InGaZnO₄ (amorphous, low density, 4.75 g/cm³), O vacancy (charge +1; the missing O was bonded to 2 In and 1 Ga; nearest metals Ga at 1.8 Å, In at 2.3 Å, In at 2.6 Å, Zn at 2.7 Å and Ga at 3.1 Å) by DFT (r2SCAN) (remark: not checked against measurements; a learned potential made the glass; this form is never the stable one in HSE06) → rms width of the whole ESR spectrum from In, Ga and H hyperfine coupling 77.4 mT, RMS field spread σB of the whole In, Ga and H EPR hyperfine pattern about its center of gravity (largest single-nucleus contribution excluded) 32.3 mT, participation ratio (PR) of the spin density as a fraction of a roughly 170-atom cell 0.040